{"compound": "reaction Mo((CH3)3CN)2(N(CH3)2)2* → Mo((CH3)3CN)2(CH3NCH2)(N(CH3)2)* + H* on Mo(321) precovered with 9.0 NH per nm²", "system": "1.67 nm² surface supercell", "method": "r²SCAN+rVV10//rev-vdW-DF2", "remark": "the same calculation in rev-vdW-DF2 missed its lab check on clean surfaces' barriers; the layer rearranges into a higher form than its reference, and a lower one may exist; the search may have missed a lower arrangement of the layer; any barrier to entering the layer is left out", "saddle-point energy with respect to the gaseous reactant [eV]": -1.66}
{"compound": "the reaction CH3CH2I* → C2H5* + I* on Ru(0001) precovered with 2.9 PF3 per nm²", "system": "1.02 nm² cell", "method": "optB88-vdW//rev-vdW-DF2", "remark": "the same calculation in rev-vdW-DF2 missed its lab check on clean surfaces' barriers; any barrier to entering the layer is left out", "saddle-point energy with respect to the gaseous reactant [eV]": -1.08}
{"compound": "SiHCl3* → SiHCl2* + Cl* on Co/Si-terminated CoSi(100) with 1.3 iPr-amd per nm²", "system": "1.56 nm² cell, iPr-amd: N,N'-diisopropylacetamidinate", "method": "rev-vdW-DF2", "remark": "this method missed its lab check on clean surfaces' barriers; any barrier to entering the layer is left out; the saddle is mainly another motion than the bond's breaking", "saddle-point energy with respect to the gaseous reactant [eV]": -0.34}
{"compound": "dissociation of adsorbed cyclo[C(CH3)(SiH3)CHCHCHCH] into adsorbed cyclo[C(CH3)(SiH2)CHCHCHCH] and adsorbed H on the Si-terminated ZrSi2(021) slab (axis convention c < a < b)", "method": "RPBE//rev-vdW-DF2", "saddle-point energy with respect to the gaseous reactant [eV]": 0.51}
{"compound": "step HCl* → Cl* + H* on the Si-terminated PtSi(011) surface, axes b < a < c, with a F precoverage of 10.1 nm⁻²", "system": "1.58 nm² surface supercell", "method": "optB88-vdW//rev-vdW-DF2", "remark": "the same calculation in rev-vdW-DF2 missed its lab check on clean surfaces' barriers; the layer has a lower arrangement that the search missed; the barrier may be far too high, as the path may not begin at the reactant's lowest pose; the surface itself rearranges; counts from the reactant's rearranged layer; the top may be too high, as its layer is in a higher form than the reactant's; may include a further rebuilding of the surface; the saddle is mainly another motion than the bond's breaking", "saddle-point energy with respect to the gaseous reactant [eV]": 0.36, "difference in gas-referenced transition-state energy between the covered and clean surfaces (covered − clean) [eV]": 0.46}
{"compound": "Si3H8(ads) → SiH3SiH2SiH2(ads) + H(ads) on TiSi2(111) (C54 phase, Si termination, I precoverage 5.9 nm⁻²)", "system": "1.36 nm² surface supercell", "method": "optB88-vdW//rev-vdW-DF2", "remark": "the same calculation in rev-vdW-DF2 missed its lab check on clean surfaces' barriers; the layer has a lower arrangement that the search missed; the layer rearranges into a higher form than its reference, and a lower one may exist; any barrier to entering the layer is left out", "saddle-point energy with respect to the gaseous reactant [eV]": 0.10}
{"compound": "the reaction Rh(acac)(CO)2* → Rh(acac)(CO)* + CO* on Rh(111) precovered with 15.9 Zn per nm²", "system": "1.57 nm² cell, acac: acetylacetonate", "method": "RPBE//rev-vdW-DF2", "saddle-point energy with respect to the gaseous reactant [eV]": 1.38}
{"compound": "reaction Ru(C6H6)(chd)* → Ru(cyclo[CH2CHCHCHCHCH])(C6H6)* + H* on Al-terminated RuAl(100) precovered with 6.2 CH3 per nm²", "system": "1.61 nm² cell, chd: 1,3-cyclohexadiene", "method": "RPBE//rev-vdW-DF2", "remark": "any barrier to entering the layer is left out", "saddle-point energy with respect to the gaseous reactant [eV]": 1.55}
{"compound": "splitting of surface-bound N2H4 into 2 surface-bound NH2 fragments on iridium(111) with a pre-existing fluorine coverage of 7.8 atoms per nm²", "system": "1.03 nm² surface supercell", "method": "RPBE//rev-vdW-DF2", "remark": "any barrier to entering the layer is left out", "saddle-point energy with respect to the gaseous reactant [eV]": -1.90}
{"compound": "MoBr4* → MoBr3* + Br* on Cl-precovered, Si-terminated tetragonal MoSi2(112) (8.1 Cl/nm²)", "system": "1.24 nm² surface supercell", "method": "r²SCAN+rVV10//rev-vdW-DF2", "remark": "the same calculation in rev-vdW-DF2 missed its lab check on clean surfaces' barriers; the layer has a lower arrangement that the search missed; the saddle has no imaginary mode on a rigid slab; the surface itself rearranges; the layer rearranges into a higher form than its reference, and a lower one may exist; may include a further rebuilding of the surface", "saddle-point energy with respect to the gaseous reactant [eV]": 1.10}
{"compound": "reaction Ti(N(CH3)2)2Cl2* → Ti(N(CH3)2)2Cl* + Cl* on Al-terminated γ-TiAl(110) precovered with 7.3 Cl per nm²", "system": "1.37 nm² surface supercell", "method": "r²SCAN+rVV10//rev-vdW-DF2", "remark": "the same calculation in rev-vdW-DF2 missed its lab check on clean surfaces' barriers; the layer has a lower arrangement that the search missed; the saddle has no imaginary mode on a rigid slab; the surface itself rearranges; counts from the reactant's rearranged layer; the top may be too high, as its layer is in a higher form than the reactant's; the search may have missed a lower arrangement of the layer; may include a further rebuilding of the surface; the layer is metastable; any barrier to entering the layer is left out; the slab's lower magnetic state isn't used", "saddle-point energy with respect to the gaseous reactant [eV]": -0.51}
{"compound": "splitting of surface-bound TaBr5 into adsorbed TaBr4 and one bromine adatom on the silicon-terminated (10-12) face of TaSi2 precovered with 13.8 hydrogen atoms per square nanometer", "system": "1.53 nm² surface supercell", "method": "RPBE//rev-vdW-DF2", "remark": "any barrier to entering the layer is left out", "saddle-point energy with respect to the gaseous reactant [eV]": 0.89}
{"compound": "Al(CH3)2Cl* dissociation to Al(CH3)2* and Cl* on the Al/Rh-terminated RhAl(110) surface at a preadsorbed F coverage of 11.9 nm⁻²", "system": "1.01 nm² surface supercell", "method": "RPBE//rev-vdW-DF2", "remark": "the layer has a lower arrangement that the search missed; the surface itself rearranges; may include a further rebuilding of the surface; any barrier to entering the layer is left out; the top lies below the separated reactants or products", "saddle-point energy with respect to the gaseous reactant [eV]": -0.28}
{"compound": "reaction Ni(iPr-amd)2* → Ni(CH3CH(CH3)NC(CH2)NCH(CH3)CH3)(iPr-amd)* + H* on Ni/Si-terminated NiSi(111) precovered with 3.9 Cl per nm²", "system": "1.54 nm² cell, iPr-amd: N,N'-diisopropylacetamidinate", "method": "rev-vdW-DF2", "remark": "this method missed its lab check on clean surfaces' barriers; the saddle has no imaginary mode on a rigid slab; the surface itself rearranges; the layer rearranges into a higher form than its reference, and a lower one may exist; the search may have missed a lower arrangement of the layer", "saddle-point energy with respect to the gaseous reactant [eV]": -0.81}
{"compound": "reaction Ru(CO)4* → Ru(CO)3* + CO* on Ru/Si-terminated CsCl-type RuSi(110) precovered with 4.1 CO per nm²", "system": "0.97 nm² surface supercell", "method": "r²SCAN+rVV10//rev-vdW-DF2", "remark": "the same calculation in rev-vdW-DF2 missed its lab check on clean surfaces' barriers; the barrier may be too high, as the path starts above the reactants' lowest state; the saddle has no imaginary mode on a rigid slab", "saddle-point energy with respect to the gaseous reactant [eV]": -3.24}
{"compound": "dissociation of SiH3N(C(CH3)(NCH3))(CH3)* into Me-amd* and SiH3* on Ni(111)", "system": "Me-amd: N,N'-dimethylacetamidinate", "method": "r²SCAN+rVV10//rev-vdW-DF2", "remark": "the same calculation in rev-vdW-DF2 missed its lab check; it probably has a faster way to split; only an estimate, as no saddle converged; a reactant or product has no intact minimum", "saddle-point energy with respect to the gaseous reactant [eV]": -0.40}